{"compound": "reactant complex of the gas-phase ligand exchange Mo(N(CH3)2)4 + AlCl3 → Mo(N(CH3)2)3Cl + Al(N(CH3)2)Cl2", "system": "singlet", "method": "ωB97X-V", "remark": "spin-contaminated", "Mo-N distance (bond that the reaction breaks) [Å]": 2.19, "Mo-N Mayer bond order (bond that the reaction breaks)": 0.48, "Al-Cl distance (bond that the reaction breaks) [Å]": 2.17, "Al-Cl Mayer bond order (bond that the reaction breaks)": 0.92, "Mo-Cl distance (bond that the reaction forms) [Å]": 2.98, "Mo-Cl Mayer bond order (bond that the reaction forms)": 0.30}
{"compound": "reactant complex of the gas-phase reaction Mo(N(CH3)2)4 + cyclo[NHSiH2NHSiH2] → Mo(cyclo[NSiH2NHSiH2])(N(CH3)2)3 + HN(CH3)2", "system": "singlet; second reactant: a molecular model of a silazane ring of two Si; surface modeled: silicon nitride", "method": "ωB97X-V", "Mo-N distance (bond that the reaction breaks) [Å]": 2.16, "Mo-N Mayer bond order (bond that the reaction breaks)": 0.55, "H-N distance (bond that the reaction breaks) [Å]": 1.01, "H-N Mayer bond order (bond that the reaction breaks)": 0.90, "Mo-N distance (bond that the reaction forms) [Å]": 2.38, "Mo-N Mayer bond order (bond that the reaction forms)": 0.33}